formula	symmetry	functional	remark	bulk modulus [GPa]	measured
In3GaSe3S	P3m1	SevenNet-l3i5+D3(BJ) (machine-learned potential)	-	31	-
MgCoTe2	P-4m2	MACE-MPA-0 (machine-learned potential)	not the ground state	38	-
elemental silicon-III	-	SCC-DFTB (tight binding)	-	101	bulk modulus 117 GPa (Si-III (bc8), pressure derivative fixed at 5, compression)
InAlP2	P-4m2	rVV10	-	70	-